Computed values

Q: What does r²SCAN give for a neutral palladium vacancy (next to 5 Pd, 8 Zn and 1 Zr) in ZrPd$_{4}$Zn$_{5}$ (space group P4/mmm, no. 123) (40-atom supercell, elemental reference states)?
A: The formation energy is 1.57 eV.

Q: What does PBEsol give for a neutral Ti-on-Ge antisite in TiPdGe (space group P-6m2) (36-atom cell, from the pure elements)?
A: The formation energy is 1.75 eV.

Task: estimate the OFR2 result for neutral interstitial hydrogen in HfTiSi$_{4}$ (space group Pmma, no. 51) (48-atom supercell, elemental reference states) (remark: doubtful: it includes the strain energy of another functional's geometry).
Answer: formation energy 1.03 eV

Q: What does SevenNet-0 (machine-learned potential) give for a neutral tin vacancy (site 1 of 3) in Sn$_{3}$Ge$_{4}$C (space group P3m1, no. 156) (32-atom supercell, elemental reference states) (remark: doubtful: it relaxed to a cell whose proportions differ from the given one's by over 8%)?
A: The formation energy is -0.47 eV.